Simulation summary

Al2O3 on (0001)-oriented Al0.25Ga0.75N, interstitial H (charge +1; 0.7 Å into the amorphous Al2O3 from the interface at the Ga face (0001) of Al0.25Ga0.75N; nearest its centre are H at 0.0 Å, H at 0.8 Å and O at 2.2 Å) in a stack
functional: PBEsol on HSE06 geometries
remark: atoms' shifts narrowly missed their lab check; one small model of the interface; the glass has partly ordered; a bond of the stack has broken
defect-induced initial-state N 1s core-level shift for one atom 3.3 Å from the defect center: 0.35 eV
defect-induced initial-state O 1s core-level shift for one atom 3.5 Å from the defect center: 0.23 eV
defect-induced initial-state Al 2p core-level shift for one atom 3.5 Å from the defect center: 0.26 eV

layer of SiO2 on top of Si3N4, N vacancy (charge +1; 6.2 Å into the amorphous Si3N4 from the interface; nearest its centre are Si at 1.6 Å, Si at 1.7 Å and N at 2.4 Å) in a stack
functional: PBEsol on HSE06 geometries
remark: atoms' shifts narrowly missed their lab check; one small model of the interface
defect-induced initial-state N 1s core-level shift for one atom 2.8 Å from the defect center: 0.44 eV
defect-induced initial-state Si 2p core-level shift for one atom 3.0 Å from the defect center: 0.36 eV
defect-induced initial-state N 1s binding-energy shift averaged over 2 atoms 3.1 Å from the defect center (lower-valued of 2 site types at that distance): 0.41 eV
initial-state N 1s core-electron binding energy shift (ΔCEBE) induced by the defect on one atom lying 3.1 Å from its centre, the higher in value of 2 classes at that radius: 0.52 eV
defect-induced initial-state N 1s core-level shift for one atom 3.2 Å from the defect center: 0.12 eV
defect-induced initial-state Si 2p core-level shift for one atom 3.2 Å from the defect center: 0.49 eV

Si3N4-covered Si(001), N vacancy (charge +1; 4.3 Å into the amorphous Si3N4 from the interface; nearest its centre are Si at 1.6 Å, Si at 1.7 Å and Si at 2.6 Å) in a stack
functional: PBEsol on HSE06 geometries
remark: atoms' shifts narrowly missed their lab check; one small model of the interface
defect-induced N 1s XPS binding energy shift in the initial-state approximation for an atom located 2.9 Å from the center of the defect, ranked 3rd of the 4 types there in descending order of value: 0.37 eV
initial-state N 1s BE shift due to the defect for the atom with the 2nd highest of 4 distinct values 2.9 Å from its center: 0.51 eV
defect-induced N 1s core-level binding energy shift (initial-state approximation, single atom at 2.9 Å from the defect centre, highest-valued of 4 groups there): 1.29 eV
defect-induced initial-state N 1s core-level shift for one atom 3.0 Å from the defect center: 0.36 eV
defect-induced initial-state N 1s core-level shift for one atom 3.1 Å from the defect center: 0.45 eV
defect-induced initial-state Si 2p binding-energy shift for one atom 3.3 Å from the defect center (lower-valued of 2 site types at that distance): 0.61 eV

Si3N4 on the polar faces of Al0.25Ga0.75N, N vacancy (charge +3; 5.3 Å into the amorphous Si3N4 from the interface at the N face (000-1) of Al0.25Ga0.75N; nearest its centre are N at 2.2 Å, Si at 2.4 Å and Si at 2.6 Å) in a stack
functional: PBEsol on HSE06 geometries
remark: atoms' shifts narrowly missed their lab check; one small model of the interface; includes a wider rearrangement of the stack; atoms move off their sites
initial-state N 1s core-electron binding energy shift (ΔCEBE) induced by the defect on one atom lying 2.8 Å from its centre, the higher in value of 2 classes at that radius: 0.83 eV
defect-induced initial-state N 1s binding-energy shift for one atom 2.9 Å from the defect center (lower-valued of 2 site types at that distance): 0.77 eV
initial-state N 1s core-electron binding energy shift (ΔCEBE) induced by the defect on one atom lying 2.9 Å from its centre, the higher in value of 2 classes at that radius: 1.08 eV
defect-induced initial-state Si 2p core-level shift for one atom 2.9 Å from the defect center: 0.80 eV
defect-induced initial-state Si 2p core-level shift for one atom 3.1 Å from the defect center: 1.22 eV
defect-induced initial-state Si 2p core-level shift for one atom 3.2 Å from the defect center: 0.75 eV